DFT results

crystal	case	functional	wave-like tunneling fraction of the lattice thermal conductivity at 300 K from the Boltzmann transport equation in r2SCAN with the mass of one element altered [%]	four-phonon contribution to the total scattering rate of heat-carrying phonons at 300 K with one element's mass modified (BTE, r2SCAN) [%]	phonon MFP at 50% κL accumulation at 300 K from the r2SCAN BTE with the atomic mass of one element modified [nm]	BTE-calculated LTC along the a axis at 300 K using r2SCAN with one element assigned a different mass [W/mK]	b-axis lattice thermal conductivity at 300 K (BTE, r2SCAN) with the atomic mass of one element changed [W/mK]	κph ∥ c (300 K, phonon BTE, DFT-r2SCAN, modified mass for one element) [W/mK]
chalcopyrite CuAlS2	temperature: 300, mass of: Cu, mass: 30.4	Boltzmann equation in r²SCAN, with Cu's mass set to 30.4	1.55	12.8	179.2	11.36	11.36	11.89